Computed values

We ran r²SCAN-L on a sulfur substitutional on fluorine in HgCsFCl2 (P2_1/m) (1 out of 6) and found that its net μ_spin per cell is 1.003 μB and its maximum atom-resolved spin moment is 0.486 μB.